Within r2SCAN+rVV10, wurtzite CuBr, 180° domain wall, (21-30) wall plane (IDB* structure, kink-kink separation 2.5 cells, kink-mediated wall motion using the existing kinks, ε_biax = -3% (⊥ polar axis)) is found to have a mean bond distance around Cu atoms in the domain interior of 2.416 Å and a mean bond length of Cu at the wall of 2.432 Å.